crystal; space group; case; functional; remark; E_form [eV]
Al2 Cd1 S3 Se1; P1, no. 1; neutral antisite Cd on the Al sublattice (Cd_Al) (site 1 of 2), 35-atom cell, μi = μi(pure element); DFT (PBEsol); -; 2.71
TeS; P212121; neutral S-on-Te antisite (site 2 of 2), 32-atom cell, S-rich; r2SCAN+D3(BJ); -; -0.10
silver mercury indium sulfide (AgHg₂InS₄); I4̄2m, no. 121; neutral interstitial Kr (Krᵢ), 32-atom cell, μi = μi(pure element); DFT (PBEsol); -; 2.70
B2 Mn1 O6 Ti1; R3̄, no. 148; neutral antisite Ti on the Mn sublattice (Ti_Mn), 40-atom cell, μi = μi(pure element); SCAN+rVV10; doubtful: it includes the strain energy of another functional's geometry; -1.39
intermetallic Hf₆PdIn₂; P6̄2m, no. 189; neutral native Hf interstitial (Hfᵢ), 27-atom cell, μi = μi(pure element); PET-OMAD-S (machine-learned potential); -; 3.99
Hf2 Se3 Te1; P3m1, no. 156; neutral vacant Se site (Va_Se) (site 4 of 6), 36-atom cell, μi = μi(pure element); rMS-RPBEl; doubtful: it includes the strain energy of another functional's geometry; 3.38
Fe2CoPt5Ni2; P2/m; neutral Co vacancy, 40-atom cell, from the pure elements; DFT (r2SCAN); -; 1.10
cadmium zinc oxide (CdZn₂O₃); P2₁, no. 4; neutral native O interstitial (Oᵢ), 24-atom cell, μi = μi(pure element); DFT (r2SCAN); -; 1.58
HfTi3Si4; Pmc21; neutral Ti vacancy (site 1 of 2), 32-atom cell, from the pure elements; PET-MAD-S 1.6 (machine-learned potential); -; 3.22
V3C; Pmmn; neutral C vacancy, 32-atom cell, C-rich; DFT (PBEsol); -; 2.10
Al6As5Sb; C222; neutral As vacancy (site 2 of 3), 24-atom cell, from the pure elements; DFT (r2SCAN); -; 4.27
yttrium zinc manganese oxide (Y₂ZnMnO₆); C2/m, no. 12; neutral native O interstitial (Oᵢ), 40-atom cell, μi = μi(pure element); r2SCAN+rVV10; -; 2.95
TiTa2NbC4; R3m; neutral Nb-on-Ta antisite (site 1 of 2), 32-atom cell, from the pure elements; LAK; doubtful: it includes the strain energy of another functional's geometry; 0.37
magnesium cadmium sulfide (MgCdS₂); P4̄m2, no. 115; neutral vacant Cd site (Va_Cd), 32-atom cell, μi = μi(pure element); MACE-MPA-0 (machine-learned potential); -; 2.97
Hf3Zr3TiN8; R-3m; neutral N vacancy (6-fold site), 60-atom cell, from the pure elements; PET-OMAD-S (machine-learned potential); -; 4.58
indium aluminum phosphide (InAl₂P₃); R3, no. 146; neutral vacant P site (Va_P) (site 1 of 4), 48-atom cell, μi = μi(pure element); vdW-DF2; doubtful: it includes the strain energy of another functional's geometry; 4.68